compound	case	functional	remark	initial-state O 1s binding-energy shift (relative to its element's mean in the defect-free film) [eV]	initial-state O 1s binding-energy shift (relative to the same atom without the defect) [eV]
amorphous InGaZnO4	O atom (bonded to 1 In, 1 Ga and 2 Zn; 2.68 Å from the defect) at interstitial H (charge +1; as a hydroxyl; nearest metals Zn at 2.3 Å, In at 2.5 Å, Zn at 2.6 Å, Ga at 2.6 Å and Zn at 2.8 Å)	r2SCAN meta-GGA	not checked against measurements; a learned potential made the glass; without the cell's charged background, about 0.2 eV higher per unit of positive charge; with the core hole its sign may differ	0.38	0.01